First-principles data

| formula | symmetry | method | remark | result |
|---|---|---|---|---|
| NaBaBe$_{3}$As$_{3}$ | P4/nmm, No. 129 | r2SCAN+rVV10 | - | shear modulus 41 GPa; modulus of elasticity 100 GPa |
| TlAgMg3Te5 | P1 | r2SCAN+rVV10 | - | mass density 5.02 g cm⁻³; decomposition energy (negative if stable) 57 meV per atom; crystal binding energy relative to isolated atoms 2.99 eV atom⁻¹ |
| Cu3Au-type MgPt$_{3}$ | - | revTPSS | - | mass density 16.92 g cm⁻³; DOS(E$_{F}$) 0.91 per eV per atom |
| TiB$_{3}$O$_{6}$ | C2/m, No. 12 | HSE06 hybrid DFT | - | calculated E$_{g}$^dir 3.06 eV |
| NaLiCdSiSe$_{4}$ | Pc, No. 7 | HSE06+D3 | - | calculated E$_{g}$ 2.79 eV |
| Mg$_{2}$Zn$_{9}$GaSe$_{12}$ | Pm, No. 6 | r2SCANh | - | calculated E$_{g}$ 0.98 eV |
| UNTe | P4/nmm, No. 129 | r2SCAN meta-GGA | the magnetic order is undecided | net magnetic moment μ 0.33 μB per atom |
| NiSi$_{2}$ | Fm$\bar{3}$m, No. 225 | DFT-LDA | - | bulk modulus K 168 GPa |
| Zn2Ta2NF11 | P4/mmm | HSE06 hybrid DFT | - | calculated band gap with SOC 5.27 eV; mass density 4.64 g cm⁻³; decomposition energy (negative if stable) 11 meV per atom |
| Li$_{2}$HfCl$_{6}$ (0001) surface | R$\bar{3}$, No. 148 | r2SCAN+rVV10 | - | ionisation potential from a semi-local functional 8.32 eV; electron affinity (semilocal DFT) 3.85 eV |
| Sc3In(SH)4S4 | P3m1 | HSE06 hybrid DFT | - | calculated band gap with SOC 2.36 eV |
| SnAs2O7 | C2 | r2SCAN meta-GGA | - | volume 13.3 Å3/atom |
| Si3O5S | C2/m | HSE06 hybrid DFT | - | calculated E$_{g}$ 5.73 eV |
| Rb3VO4 | Pnma | r2SCAN meta-GGA | - | self-trapped hole (STH) binding energy 0.63 eV; depth of the hole polaron level 1.46 eV |
| MnUO$_{4}$ | Cmmm, No. 65 | r2SCAN+U | - | net magnetic moment μ 0.83 μB per atom |
| Rb$_{2}$LiCuMg$_{2}$Te$_{4}$ | C222, No. 21 | G0W0@r2SCAN (with r2SCAN's spin-orbit coupling added) | - | calculated lowest direct energy gap at the G0W0 level including spin–orbit interaction 3.19 eV; calculated G0W0+SOC direct–fundamental gap difference 0.00 eV |